According to r²SCAN, Sr3Ca2Bi2O2 in P-4m2 has a hole effective mass mh* harmonically averaged over directions of 0.217 m_e and a max. Γ phonon freq. (computed cell) of 404.5 cm⁻¹.
According to r²SCAN+rVV10, InBr2I in C2/m (remark: doubtful) has a hole effective mass mh* harmonically averaged over directions of 0.667 m_e.
At the SCAN+rVV10 level, GaAl2BAs4 in R3m shows a hole effective mass mh* harmonically averaged over directions of 0.171 m_e.
According to rVV10, BaSr2Tl3S3Cl3 in Cm has a hole effective mass mh* harmonically averaged over directions of 0.871 m_e, a G_Hill of 11.16 GPa, a modulus of elasticity (Hill average) of 29.21 GPa, a max. Γ phonon freq. (computed cell) of 217.1 cm⁻¹, a mixing enthalpy with respect to R3m SrTlSCl and R3m BaTlSCl of -0.597 meV per atom and a ν_VRH of 0.309.
According to r²SCAN, LiCu2SbS4 in I-4 has a hole effective mass mh* harmonically averaged over directions of 0.416 m_e.
According to GGA-PBEsol, B2NP in Pmc21 has a hole effective mass mh* harmonically averaged over directions of 0.267 m_e, a G_Hill of 217.6 GPa, a modulus of elasticity (Hill average) of 499.1 GPa, a ν_VRH of 0.147 and a calculated Vickers hardness (empirical relation) of 32.86 GPa.
At the r²SCAN+D3(BJ) level, Te5Se3O18 in R3 shows a hole effective mass mh* harmonically averaged over directions of 4.315 m_e, a max. Γ phonon freq. (computed cell) of 825.7 cm⁻¹ and a mixing enthalpy with respect to R-3 Te4O9 and R-3 Se4O9 of -29.04 meV per atom.
According to r²SCAN-L, RbKAuSb in Ama2 has a hole effective mass mh* harmonically averaged over directions of 1.292 m_e.